Q: What does r²SCAN give for Sc5Sb4S [I4/m]?
A: The modulus of rigidity is 46 GPa and the Young's modulus is 114 GPa.

Q: What does r²SCAN give for LuMn4Al8 [I4/mmm]?
A: The modulus of rigidity is 85 GPa and the Young's modulus is 199 GPa.

Q: What does r2SCAN+rVV10 give for Ba3SbO [Pm-3m]?
A: The modulus of rigidity is 26 GPa and the Young's modulus is 66 GPa.

Q: What does r2SCAN+U give for CaV2(PO4)2F2 [C2]?
A: The modulus of rigidity is 42 GPa and the Young's modulus is 109 GPa.

Q: What does r²SCAN give for MnPtAl [P-62m]?
A: The modulus of rigidity is 50 GPa and the Young's modulus is 133 GPa.

Q: What does GGA-PBEsol give for Cr2Ru [I4/mmm]?
A: The modulus of rigidity is 100 GPa and the Young's modulus is 269 GPa.

Task: estimate the r²SCAN result for Ho6PuO12 [R-3].
Answer: modulus of rigidity 49 GPa and Young's modulus 133 GPa

Task: estimate the r²SCAN result for NdCoGe [P4/nmm].
Answer: modulus of rigidity 45 GPa and Young's modulus 113 GPa

Task: estimate the r²SCAN result for CaIn2P2 [P6_3/mmc].
Answer: modulus of rigidity 40 GPa and Young's modulus 98 GPa

Q: What does r²SCAN give for Sr5Bi2Sb2 [Cmce]?
A: The modulus of rigidity is 18 GPa and the Young's modulus is 46 GPa.

Measurements on CoSi2 (Fm-3m) find a Young's modulus of 160 GPa.
Task: estimate the r²SCAN result for fluorite-type CoSi2 [Fm-3m].
Answer: modulus of rigidity 80 GPa and Young's modulus 212 GPa

Q: What does r2SCAN+U give for Mg11Mn2O13 [Immm]?
A: The modulus of rigidity is 120 GPa and the Young's modulus is 290 GPa.

Task: estimate the r2SCAN+rVV10 result for LuCuW2O8 [P2/c].
Answer: modulus of rigidity 44 GPa and Young's modulus 118 GPa

Task: estimate the r²SCAN result for NaIn(CO3)2 [R-3].
Answer: modulus of rigidity 36 GPa and Young's modulus 91 GPa

Task: estimate the r²SCAN result for Zr4AsTe5 [C2/m].
Answer: modulus of rigidity 36 GPa and Young's modulus 88 GPa

Task: estimate the r2SCAN+D4 result for LaZrPt [P4/nmm].
Answer: modulus of rigidity 25 GPa and Young's modulus 70 GPa